Calculated properties

Task: estimate the HSE06 result for Cr_Sn in cassiterite (O2Sn) (lowest-energy structure taken separately for each charge) (remark: the spin is unsure; the supercell may bias an open shell's anisotropy; not checked against measurements).
Answer: defect level E(+1/0) − E_v, hydrostatic strain with ΔV/V₀ = -1.5% 0.456 eV, defect level E(+1/0) − E_v, hydrostatic strain with ΔV/V₀ = +1.5% 0.412 eV, Fermi level above E_V at which the stable charge state changes between +1 and 0, with -2% biaxial strain in the (001) plane 0.487 eV, Fermi level above E_V at which the stable charge state changes between +1 and 0, with +2% biaxial strain in the (001) plane 0.471 eV, (+1/0) charge transition level above the VBM at -1% strain under uniaxial stress along [100] 0.433 eV and (+1/0) charge transition level above the VBM at +1% strain under uniaxial stress along [100] 0.428 eV

Q: What does HSE06 give for Ti on Zr's site next to interstitial F in monoclinic ZrO2 (space group P21/c) (in its lowest form at each charge) (remark: the supercell may bias an open shell's anisotropy; not checked against measurements)?
A: The defect level E(-1/-2) − E_v, hydrostatic strain with ΔV/V₀ = -1.5% is 3.988 eV, the defect level E(-1/-2) − E_v, hydrostatic strain with ΔV/V₀ = +1.5% is 3.879 eV, the Fermi level above E_V at which the stable charge state changes between -1 and -2, with -2% biaxial strain in the (001) plane is 4.141 eV, the Fermi level above E_V at which the stable charge state changes between -1 and -2, with +2% biaxial strain in the (001) plane is 3.770 eV, the (-1/-2) charge transition level above the VBM at -1% strain under uniaxial stress along [100] is 3.980 eV and the (-1/-2) charge transition level above the VBM at +1% strain under uniaxial stress along [100] is 3.863 eV.

Task: estimate the HSE06 result for the (Ge_Al + Mg_Al) complex in α-Al2O3 (lowest-energy structure taken separately for each charge) (remark: the supercell may bias an open shell's anisotropy; not checked against measurements).
Answer: defect level E(+1/0) − E_v, hydrostatic strain with ΔV/V₀ = -1.5% 0.174 eV, defect level E(+1/0) − E_v, hydrostatic strain with ΔV/V₀ = +1.5% 0.245 eV, Fermi level above E_V at which the stable charge state changes between +1 and 0, with +2% biaxial strain in the (001) plane 0.127 eV, (+1/0) charge transition level above the VBM at -1% strain under uniaxial stress along [100], most favorable defect orientation 0.219 eV and (+1/0) charge transition level above the VBM at +1% strain under uniaxial stress along [100], most favorable defect orientation 0.205 eV

Task: estimate the HSE06 result for the (Cu_Ga + Li_i) complex in zinc-blende AsGa (space group F-43m, #216) (lowest-energy structure taken separately for each charge).
Answer: defect level E(0/-1) − E_v, hydrostatic strain with ΔV/V₀ = -1.5% 0.139 eV, defect level E(0/-1) − E_v, hydrostatic strain with ΔV/V₀ = +1.5% 0.138 eV, thermodynamic transition level 0/-1 above the valence band edge for -2% biaxial strain on (001), in the most stable defect orientation 0.120 eV, thermodynamic transition level 0/-1 above the valence band edge for +2% biaxial strain on (001), in the most stable defect orientation 0.083 eV, (0/-1) charge transition level above the VBM at -1% strain under uniaxial stress along [110], most favorable defect orientation 0.121 eV and (0/-1) charge transition level above the VBM at +1% strain under uniaxial stress along [110], most favorable defect orientation 0.125 eV

Q: What does HSE06 give for the (Ca_Al + Li_Al) complex in 2H-AlN (lowest-energy structure taken separately for each charge) (remark: its two charges lie on unlike sites or axes; not checked against measurements)?
A: The defect level E(0/-2) − E_v, hydrostatic strain with ΔV/V₀ = -1.5% is 1.680 eV, the defect level E(0/-2) − E_v, hydrostatic strain with ΔV/V₀ = +1.5% is 1.654 eV, the Fermi level above E_V at which the stable charge state changes between 0 and -2, with -2% biaxial strain in the (001) plane is 2.029 eV, the Fermi level above E_V at which the stable charge state changes between 0 and -2, with +2% biaxial strain in the (001) plane is 1.317 eV, the (0/-2) charge transition level above the VBM at -1% strain under uniaxial stress along [100], most favorable defect orientation is 1.792 eV and the (0/-2) charge transition level above the VBM at +1% strain under uniaxial stress along [100], most favorable defect orientation is 1.634 eV.

Q: What does HSE06 give for Ni on Al's site in zinc-blende AlAs (space group F-43m) (in its lowest form at each charge) (remark: not checked against measurements)?
A: The defect level E(0/-1) − E_v, hydrostatic strain with ΔV/V₀ = -1.5% is 0.486 eV, the defect level E(0/-1) − E_v, hydrostatic strain with ΔV/V₀ = +1.5% is 0.441 eV, the thermodynamic transition level 0/-1 above the valence band edge for -2% biaxial strain on (001), in the most stable defect orientation is 0.409 eV, the thermodynamic transition level 0/-1 above the valence band edge for +2% biaxial strain on (001), in the most stable defect orientation is 0.277 eV, the (0/-1) charge transition level above the VBM at -1% strain under uniaxial stress along [110], most favorable defect orientation is 0.400 eV and the (0/-1) charge transition level above the VBM at +1% strain under uniaxial stress along [110], most favorable defect orientation is 0.401 eV.

Q: What does HSE06 give for the (Hf_Si + O_i) complex in β-N4Si3 (space group P6_3/m, #176) (lowest-energy structure taken separately for each charge) (remark: not checked against measurements)?
A: The defect level E(0/-2) − E_v, hydrostatic strain with ΔV/V₀ = -1.5% is 2.328 eV, the defect level E(0/-2) − E_v, hydrostatic strain with ΔV/V₀ = +1.5% is 2.314 eV, the Fermi level above E_V at which the stable charge state changes between 0 and -2, with +2% biaxial strain in the (001) plane is 2.221 eV, the (0/-2) charge transition level above the VBM at -1% strain under uniaxial stress along [100], most favorable defect orientation is 2.293 eV and the (0/-2) charge transition level above the VBM at +1% strain under uniaxial stress along [100], most favorable defect orientation is 2.271 eV.